Computed values

Calculations on Ge substituting for As (next to 1 Al and 3 Ga) in Ga5AlN3As3 [P31m] (1 in 9) with DFT-r2SCAN yield a N(E) within ~0.4 eV of EF of 0.120 states/eV per atom.